Compound & Symmetry & System & Functional & Remark & Result \\
\hline
Al$_{2}$BiSbO$_{8}$ & Cmmm, No. 65 & - & GGA-PBEsol & - & transverse speed of sound in a polycrystal 4.027 km/s; elastic Debye temperature 604.5 K \\
Cs$_{2}$LiSb & Cmcm, No. 63 & - & HISS & doubtful & hole mass (harmonic mean over directions) 1.826 m_e \\
Sr$_{2}$CrN$_{3}$ & P-1, No. 2 & substitutional Ba on the Sr site (site 1 of 2), 1 in every 12 substituted & HSE & doubtful: it includes the strain energy of another functional's geometry & substitution energy 0.4 eV \\
Ca$_{2}$HgSn & Fm-3m, No. 225 & (110) slab, thickness t = 8.0 Å & r²SCAN & doubtful & work function 3.5 eV \\
Ag2CuAl2 & R3m & - & r²SCAN & - & density of states within about 0.4 eV of the Fermi level 0.278 states/eV per atom \\
Hf$_{3}$Se$_{4}$ & C2/m, No. 12 & (010) slab, thickness t = 8.9 Å & HSE & - & work function 3.9 eV \\
anhydrous calcium sulfate & I4$_{1}$/a, No. 88 & neutral S vacancy, supercell size: 24 atoms & mTASK & - & net spin moment of the cell 2 μB; largest spin moment on one atom 0.540 μB \\
ordered Hf$_{0.8}$Ti$_{0.2}$S$_{0.2}$Se$_{1.8}$ & Cm, No. 8 & atomically thin sheet, 2-layer & r2SCAN+rVV10 & - & electron affinity 5.4 eV \\
AgAsO$_{3}$ & C2/m, No. 12 & (110) slab, thickness t = 16.3 Å & PBEsol+D3(BJ) & - & ionization energy 6.1 eV \\
Ba2Au7Sn & P-4m2 & - & r2SCAN+SOC & - & density of states within about 0.4 eV of the Fermi level 0.353 states/eV per atom \\
rock-salt ZrN & Fm-3m & H substituting for N, 1 in 16 & MACE-MPA-0 (machine-learned potential) & - & substitution energy 2.4 eV \\
SnSi$_{5}$ & Cmc2$_{1}$, No. 36 & neutral Sn self-interstitial, supercell size: 36 atoms & r²SCAN & - & density of states within about 0.4 eV of the Fermi level 0.173 states/eV per atom \\
Ir$_{2}$ZnGa & P4/mmm, No. 123 & (110) slab, thickness t = 12.7 Å & vdW-DF-C09 & doubtful & density of states within about 0.2 eV of the Fermi level 0.582 states/eV per atom \\
Ti$_{5}$TaRu$_{6}$ & Immm, No. 71 & (001) slab, thickness t = 13.0 Å & r2SCAN+SOC & doubtful: it includes the strain energy of another functional's geometry & surface energy 2.7 J/m2 \\
WCrFeAl & F-43m, No. 216 & substitutional Si on the Al site, 1 in every 8 substituted & PBEsol+DMFT & - & largest lasting moment of a d shell in the paramagnet 0.552 μB; largest instantaneous moment of a d shell 1.914 μB \\
Ca$_{8}$Mg$_{2}$Rh & C2/m, No. 12 & (001) slab, thickness t = 6.7 Å & PET-MAD-S 1.6 (machine-learned potential) & - & surface energy 0.5 J/m2 \\
ZnO2 & Pa-3 & Pd substituting for Zn, 1 in 16 & GGA-PBEsol & - & substitution energy 2.9 eV \\
ZrNb$_{2}$C$_{2}$ & Immm, No. 71 & - & HSE & - & calculated band gap 0.0 eV \\
Nb3N & Pnma & (100) surface, 8.2 Å film & r²SCAN & - & surface energy 2.4 J/m2 \\
NbIr & P4/mmm & Pd substituting for Nb, 1 in 16 & r2SCAN+SOC & doubtful & substitution energy 0.5 eV \\
FeRhCo$_{2}$ & I-4m2, No. 119 & substitutional Ni on the Rh site, 1 in every 8 substituted & r²SCAN & - & lattice constant a 3.640 Å; lattice constant c 7.242 Å; mean distance from the doped site to its 12 nearest neighbours 2.521 Å; change in volume per atom -1.227 % \\
indium gallium zinc oxide & R3m, No. 160 & substitutional Mn on the Zn site, 1 in every 4 substituted & r2SCAN+rVV10 & - & net spin moment of the cell 5 μB; largest spin moment on one atom 4.185 μB \\
Pd$_{7}$Al$_{3}$ & C2/m, No. 12 & (110) slab, thickness t = 7.7 Å & r2SCAN+D3(BJ) & - & density of states within about 0.2 eV of the Fermi level 0.320 states/eV per atom \\
Sr$_{2}$Pt$_{4}$Si$_{3}$ & C2, No. 5 & neutral Pt antisite on the Si site (5-fold site), supercell size: 36 atoms & r²SCAN & - & mean outward shift of the defect site's first shell of neighbours 0.162 Å; largest shift of a host atom 1.050 Å \\
Rh$_{2}$AgZn$_{3}$ & Cmmm, No. 65 & (010) slab, thickness t = 12.7 Å & rev-vdW-DF2 & - & calculated band gap 0.0 eV \\
Na$_{2}$HgSe$_{2}$ & I4/mmm, No. 139 & (100) slab, thickness t = 10.6 Å & GGA-PBEsol & - & ionization energy 3.9 eV \\
Ca$_{2}$VO$_{4}$ & - & thin (010)-oriented layer, ca. 14 Å thick, in the ordered crystal's own setting, outermost Ca sites occupied by Pb & r²SCAN & - & net moment 0.1 μB/atom \\
Y$_{3}$GeTe$_{2}$ & C2/m, No. 12 & - & HSE & - & density of states within about 0.4 eV of the Fermi level 0.295 states/eV per atom \\
Mn9Si2Ge & P-3m1 & - & HSE & - & net moment 3.2 μB/atom \\
Zr$_{3}$Zn$_{3}$N & Fd-3m, No. 227 & substitutional Ga on the Zn site (12-fold site), 1 in every 12 substituted & rVV10 & - & density of states within about 0.4 eV of the Fermi level 0.655 states/eV per atom \\
Ca$_{3}$Pd$_{9}$B$_{2}$Ge & P-3, No. 147 & substitutional La on the Ca site (12-fold site), 1 in every 9 substituted & HSE03 & - & density of states within about 0.4 eV of the Fermi level 0.292 states/eV per atom \\
Sc$_{2}$Fe$_{3}$Ir & R-3m, No. 166 & substitutional Mn on the Fe site, 1 in every 12 substituted & EV93 & - & density of states within about 0.4 eV of the Fermi level 0.757 states/eV per atom; spin polarisation near the Fermi level -5.33 %; net spin moment of the cell 21.74 μB; largest spin moment on one atom 2.152 μB \\